{"formula": "gaseous Sn(Me-amd)2⁺", "case": "doublet, cation of: bis(N,N'-dimethylacetamidinato)tin", "xc": "ωB97X-D3(BJ)", "shortest center-to-ligand Sn-N distance [Å]": 2.105, "longest center-to-ligand Sn–N distance [Å]": 2.181, "smallest angle subtended at tin by two bonded nitrogen atoms [degrees]": 62, "widest N–Sn–N angle [degrees]": 151}